Calculations on orthorhombic Ba-Au-Ga compound Ba₃Au₄Ga₄ (Immm) with DFT-r2SCAN yield a product of resistivity and electron mean free path along the least favourable axis of 39.8 ×10⁻¹⁶ Ω m².
Calculations on tetragonal Sr₅Br₈Cl₂ (P4/n) with r2SCAN+rVV10 yield an elastic tensor component C11 of 60.3 GPa, an elastic tensor component C12 of 24.9 GPa, an elastic tensor component C13 of 20.3 GPa, an elastic tensor component C33 of 38.8 GPa, an elastic tensor component C44 of 15.6 GPa and an elastic tensor component C66 of 18.7 GPa.
Calculations on monoclinic V-Zn compound V₃Zn₄ (P2₁/m) with DFT-r2SCAN yield a modulus of rigidity (G) of 53.9 GPa, a Young's modulus of 140 GPa, a lateral contraction ratio ν of 0.30, a crystallographic density Dx of 7.08 g/cm3, a bulk modulus B of 115 GPa and a universal anisotropic index of 2.5.
Calculations on K2SnSbH (P21/m) with r2SCAN+rVV10 shifted to the HSE06 gap yield a real part of the refractive index at 589 nm with the electric field 47° off the a axis of 2.56, a refractive index at 589 nm at 35° to the c axis of 2.99 and a refractive index n along [010] at λ = 589 nm of 4.06.
Calculations on monoclinic CaFeZrNbO₇ (C2/c) with r2SCAN+U yield a Zr quadrupolar coupling constant CQ (absolute value) of 28.1 MHz, a highest nuclear quadrupole resonance frequency of zirconium of 8.40 MHz, an electric field gradient (EFG) Vzz at niobium nuclei of 5.46 ×10²¹ V/m², an electric field gradient asymmetry η at the niobium nucleus of 0.74, a Nb quadrupolar coupling constant CQ (absolute value) of 42.3 MHz and a highest nuclear quadrupole resonance frequency of niobium of 6.72 MHz.
With DFT-r2SCAN, we obtain for zircon-type YAsO₄ a B/G of 2.34, a longitudinal elastic wave velocity (vl) of 6.75 km s⁻¹, a transverse acoustic velocity of 3.52 km s⁻¹, a mean acoustic wave velocity of 3.94 km s⁻¹, a θD of 497 K and a minimum lattice thermal conductivity κ_min of 1.4 W m-1 K-1.
Calculations on trigonal KPuF₆ (potassium plutonium fluoride) (P-31c) with DFT-r2SCAN yield a separation of the two highest valence bands in the VBM spin channel of 0.00 eV and an absolute VBM↑–VBM↓ separation of 1.51 eV.
With DFT-r2SCAN, we obtain for orthorhombic Sr-Cu-Ga compound Sr₄CuGa₃ (Pmm2) a modulus of rigidity (G) of 14.5 GPa, a Young's modulus of 37.5 GPa, a lateral contraction ratio ν of 0.30, a crystallographic density Dx of 4.24 g/cm3, a bulk modulus B of 29.9 GPa and a universal anisotropic index of 0.93.